compound; space group; functional; IP [eV]
(102) BeCdS2 surface; I-42d, No. 122; r²SCAN; 6.5